Calculations on trimethylindium adsorbed on a full inhibitor layer of butanethiol (bound by BuSH + OH* → C4H9S* + H2O; 3.3 per nm²) on amorphous HfO₂ film surface with an areal OH density of 6.7/nm² (1.19 nm² of surface per supercell) with HSE06-D3(BJ)//r²SCAN+rVV10 (remark: not checked against measurements; one patch of a glass that a learned potential made) yield a molecular adsorption energy, E(surface + molecule) − E(surface) − E(molecule) of -0.96 eV.

With ωB97M-V//r²SCAN+rVV10, we obtain for the reaction Ru(EtCp)2 → Ru(EtCp)* + EtCp* (Ru(EtCp)2 = bis(ethylcyclopentadienyl)ruthenium) on hydroxylated (0001) surface of hexagonal La₂O₃ with 10.0 OH groups per nm² (1.20 nm² of surface per supercell) (remark: not checked against measurements; the slab has a lower form; the surface has many forms, and lower ones may exist) a reaction energy to the adsorbed products relative to the separated reactants (annealed surface) of 1.63 eV.

Calculations on the reaction F* + MoO2Cl2 → MoO2FCl2* (bound by one of its O in the place of that F) on F-terminated TiN(111) (a full F monolayer on the sites of the next N layer) (0.93 nm² supercell, gas pressure 10 Pa) with transition-state theory on optB88-vdW//r²SCAN+rVV10 (remark: r2SCAN+rVV10 missed its lab check on sticking probabilities; a higher saddle may lie on the way; includes a rearrangement of the surface; the saddle may be that of another motion) yield an activation energy for reaction out of the adsorbed state from the Arrhenius equation at 250 °C of 0.02 eV, a log k (base 10, k in s⁻¹) for the surface reaction from the adsorbed state at 250 °C of 12.8 and a log10 of forward reaction events per site per second at 250 °C, disregarding the reverse reaction of 1.2.

Calculations on Mo(C6H6)2 adsorbed on a full inhibitor layer of acetylacetone (enol) (bound by Hacac + NH2* → C5H7O2* + NH3; 3.4 per nm²) on amorphous Si₃N₄ with surface densities of 4.3 NH₂ and 4.3 NH per nm² (1.16 nm² supercell, gas pressure 10 Pa) with transition-state theory on r²SCAN+rVV10 (remark: not checked against measurements; a structure isn't fully relaxed; one patch of a glass that a learned potential made; the slab has a lower form; with estimated vibrations) yield a common logarithm of the fraction of sites occupied by the intact molecule at equilibrium at 250 °C, disregarding reactions of -7.4.

With optB88-vdW//r²SCAN+rVV10, we obtain for the reaction [C4H7O]* + MoO2Cl2 → Cl* + [C4H7O]MoO2Cl* at a full inhibitor layer of butanal (bound by butanal → C4H7O* + ½ H2; 3.8 per nm²) on Ru (0001), bare (1.57 nm² of surface per supercell) (remark: not checked against measurements; from a constrained structure, not a true saddle) a TS energy relative to separated reactants of -1.82 eV.

Calculations on the reaction O-[C6H11]* + Hf(NMe2)4 → O-Hf(NMe2)3* + [C6H11]NMe2 (Hf(NMe2)4 = tetrakis(dimethylamido)hafnium) at a full inhibitor layer of 3-hexyne (bound by hexyne + H* → C6H11*; 2.7 per nm²) on native oxide of tungsten, modeled as amorphous WO₃ with 4.1 OH per nm² (1.46 nm² of surface per supercell) with optB88-vdW//r²SCAN+rVV10 (remark: not checked against measurements; a surface atom is drawn up, over an unknown barrier; one patch of a glass that a learned potential made) yield a ΔE, separated reactants → adsorbed products of -0.05 eV and a reaction energy from the separated reactants to the separated products of -0.60 eV.

Calculations on the reaction Hf(NMe2)4 → C8H23HfN4* + H* (by C-H scission; Hf(NMe2)4 = tetrakis(dimethylamido)hafnium) at a full inhibitor layer of (dimethylamino)dimethyl(octyl)silane (bound by SiMe2(nOct)(NMe2) → SiC11H26N* + CH3*; 1.3 per nm²) on bare W(110) (1.48 nm² cell) with r²SCAN+rVV10 yield a transition-state Bader charge of the reacting W atom of 0.07 e, a transition-state Bader charge of the reacting C atom of 0.43 e and a transition-state Bader charge of the reacting H atom of -0.35 e.

Calculations on the reaction Ru(acac)2(CO)2 → Ru(acac)(CO)2* + acac* (Ru(acac)2(CO)2 = bis(acetylacetonato)dicarbonylruthenium) on Cu (111), bare (1.48 nm² supercell, gas pressure 10 Pa) with transition-state theory on rev-vdW-DF2//r²SCAN+rVV10 (remark: this method missed its lab check on sticking probabilities; a higher saddle may lie on the way; the adsorbed molecule has a nearly broken bond) yield an activation energy for reaction out of the adsorbed state from the Arrhenius equation at 250 °C of 0.22 eV, a log k (base 10, k in s⁻¹) for the surface reaction from the adsorbed state at 250 °C of 10.5 and a log10 of forward reaction events per site per second at 250 °C, disregarding the reverse reaction of 4.1.

Calculations on the reaction Ru(cymene)(chd·H)* + H2 → RuH(cymene)* + chd·H2 on amorphous Ta₂O₅ with 4.7 OH/nm² after O-H* + Ru(cymene)(chd) → O-Ru(cymene)(chd·H)* (1.27 nm² of surface per supercell) with r²SCAN+rVV10 (remark: not checked against measurements; a higher saddle may lie on the way; a lower path may exist; one patch of a glass that a learned potential made; other bonds change too; the saddle may be that of another motion; the slab has a lower form) yield an ETS − EIS, with the adsorbed state as initial state (IS) of 1.04 eV, a TS energy relative to separated reactants of 0.91 eV and a maximum barrier from a local minimum on the reaction path of 1.30 eV.

With r²SCAN+rVV10, we obtain for the reaction Si-H* + RuCp2 → Si-Ru(C5H5)* + CpH (RuCp2 = bis(cyclopentadienyl)ruthenium) on Si(110) covered by a monolayer of hydrogen (one atom bound to each uppermost Si) (1.25 nm² of surface per supercell) (remark: this method missed its lab check on barriers) an ETS − EIS, with the adsorbed state as initial state (IS) of 2.37 eV and a TS energy relative to separated reactants of 1.95 eV.

With transition-state theory on r²SCAN+rVV10, we obtain for the reaction Ta(NtBu)(NMe2)3 → Ta(NtBu)(NMe2)2* + NMe2* (Ta(NtBu)(NMe2)3 = (tert-butylimido)tris(dimethylamido)tantalum) at a full inhibitor layer of (dimethylamino)trimethylsilane (bound by SiMe3(NMe2) → SiC5H14N* + ½ H2; 2.0 per nm²), less one molecule per cell, on Mo (110), bare (1.54 nm² supercell, gas pressure 10 Pa) (remark: not checked against measurements; with estimated vibrations) an activation energy for reaction out of the adsorbed state from the Arrhenius equation at 250 °C of 0.87 eV, a log10(ν / s⁻¹) of the reaction out of the adsorbed state at 250 °C of 13.1, a log k (base 10, k in s⁻¹) for the surface reaction from the adsorbed state at 250 °C of 4.7, a lg(k_rev/s⁻¹), T = 250 °C of 7.0 and a log10 of forward reaction events per site per second at 250 °C, disregarding the reverse reaction of 4.0.

With r²SCAN+rVV10, we obtain for the reaction O-H* + Ru(EtCp)(dmpd) → O-Ru(dmpd)* + EtCpH (Ru(EtCp)(dmpd) = (2,4-dimethylpentadienyl)(ethylcyclopentadienyl)ruthenium) on native oxide of molybdenum, modeled as amorphous MoO₃ with 4.1 OH per nm² (1.46 nm² of surface per supercell) (remark: this method missed its lab check on barriers; a spin crossing wasn't calculated; an approximate top, which may be no true saddle; its electronic state is in doubt; one patch of a glass that a learned potential made; the path was followed in a higher electronic state) a TS energy relative to separated reactants of -0.21 eV.